Simulation summary

| crystal | space group | system | functional | remark | result |
|---|---|---|---|---|---|
| AgF2H | R-3m | - | GW (G0W0@PBE) | - | theoretical minimum direct band gap 4.803 eV |
| ordered PtS$_{0.5}$Te$_{0.5}$ | - | isolated sheet, +1% uniaxial strain along a shortest lattice vector, other dimensions held | r2SCAN meta-GGA | doubtful | work function 4.72 eV |
| delta1-molybdenum mononitride | - | - | revPBE | - | near-Fermi-level density of states (DOS, window half-width ≈ 0.2 eV) 0.538 states/eV per atom; average electron speed at the Fermi level 6.330 10⁵ m/s |
| Sr$_{2}$ZrTiO$_{6}$ | No. 123 | - | rigid-ion Morse (force field) | - | atomic volume 13.3 Å^3/atom |
| HgZn$_{2}$Se$_{3}$ | No. 71 | at 5 GPa | DFT (PBE) | - | near-Fermi-level density of states (DOS, window half-width ≈ 0.2 eV) 0.354 states/eV per atom |
| SnGe4Te5 | Cm | +2.4% biaxial strain in the (001) plane | r2SCAN meta-GGA | doubtful | electron effective mass m* 0.20 m_0 |
| SbFeO$_{3}$ | No. 161 | spins ferromagnetic | r2SCAN meta-GGA | doubtful: it includes the strain energy of another functional's geometry | heat of formation -1.28 eV/atom |
| CdSn$_{3}$O$_{4}$ | No. 99 | - | DFT-LDA | doubtful: it includes the strain energy of another functional's geometry | heat of formation -1.32 eV/atom |
| ZrSeTe | No. 156 | - | PBE+D3(BJ) | - | B$_{0}$ 32 GPa |
| TlGeN$_{2}$ | No. 194 | - | DFT (PBEsol) | - | atomic volume 16.4 Å^3/atom |
| InScO$_{3}$ | No. 155 | - | HSE06 hybrid DFT | - | theoretical minimum direct band gap 4.747 eV |
| Y$_{4}$MnCuTi$_{2}$O$_{12}$ | No. 2 | -3% biaxial strain in the (001) plane | DFT (PBE) | - | unit-cell parameter a 5.174 angstrom; b lattice parameter 5.592 angstrom; lattice constant c 7.864 angstrom; crystallographic density D$_{x}$ 5.566 g/cm3; mean nearest-neighbor separation 2.002 angstrom; shortest bond length from Mn to its first coordination sphere 1.899 angstrom |
| ordered Mg$_{0.5}$Zn$_{0.5}$Se | No. 160 | - | DFT (PBEsol) | - | electron effective mass m* 0.12 m_0 |
| VSnS$_{2}$Se$_{2}$ | No. 156 | -0.8% biaxial strain in the (0001) plane | r2SCAN+rVV10 | - | near-Fermi-level density of states (DOS, window half-width ≈ 0.2 eV) 0.345 states/eV per atom; spin polarization P close to the Fermi level 73.58 %; largest local magnetic moment (spin contribution) 1.369 Bohr magnetons |
| ordered Mg$_{0.5}$Zn$_{0.5}$O | No. 115 | -0.5% biaxial strain in the (001) plane | DFT (PBE) | without LO-TO splitting | highest Γ-point phonon frequency 517 cm-1 |
| Li$_{3}$In | No. 225 | - | PET-OMat-S (machine-learned potential) | - | shear modulus (VRH average) 14.26 GPa; polycrystalline Young's modulus (Hill) 35.79 GPa; single-crystal elastic constant C11 33.03 GPa; single-crystal elastic constant C12 20.04 GPa; single-crystal elastic constant C44 23.96 GPa; polycrystalline Poisson's ratio ν (Hill average) 0.255 |